First-principles data

r2SCAN+rVV10 gives a (101) slab of indium selenide In6Se7 [No. 11] a surface energy of 0.4 J/m2. DFT-r2SCAN gives Cu6TaNbTe8 [P-4m2] a formation energy of -0.3 eV/atom. DFT-r2SCAN predicts that Mg2Si5N8 [No. 9] has a lattice thermal conductivity along a at 300 K by the Boltzmann equation in r2SCAN of 9.83 W/(m K), a lattice thermal conductivity along b at 300 K by the Boltzmann equation in r2SCAN of 6.82 W/(m K), a lattice thermal conductivity along c at 300 K by the Boltzmann equation in r2SCAN of 11.46 W/(m K), a free path beyond which half of the heat is carried at 300 K by the Boltzmann equation in r2SCAN of 155.0 nm, a mean lattice thermal conductivity with one isotope of each element at 300 K by the Boltzmann equation in r2SCAN of 9.15 W/(m K) and a share of the heat-carrying phonons' scattering that is by four-phonon collisions at 300 K by the Boltzmann equation in r2SCAN of 9.4 %. DFT-r2SCAN gives a (111) slab of scandium sulfide Sc4S3 [No. 220] a surface energy of 1.2 J/m2.